First-principles data

## restructured bare β-Si3N4(0001) surface, one impact of a neutral 25 eV Br atom, incident along the normal, on a line that passes 1.78 Å from N 0.8 Å below the top and 0.46 Å from Si 1.9 Å below the top, slab at 0 K
r2SCAN molecular dynamics results
remark: one trajectory, not a mean
Br projectile depth at deepest penetration (from the topmost host atom, positive downward): 0.88 angstrom
projectile–N distance of closest approach: 2.04 angstrom
projectile–Si distance of closest approach: 1.69 angstrom
largest recoil energy imparted to any one silicon atom of the target: 5.94 eV
largest recoil energy imparted to any one nitrogen atom of the target: 3.17 eV